Simulation summary

r2SCAN+rVV10 run on TlTeF5 (Pnma) finished: CBM effective mass = 1.30 m_e
DFT (r2SCAN) run on AgCO2N6 (P2/c) finished: DOS effective mass md* of the conduction band = 9.6 m_e, electron effective density of states (Nc) at 300 K = 7.5e+20 cm⁻³, energy difference between the first and second conduction bands = 0.00 eV, valence-band hole effective mass = 2.5 m_e, density of states effective mass of holes = 2.3 m_e, effective density of states in the valence band at 300 K = 8.9e+19 cm⁻³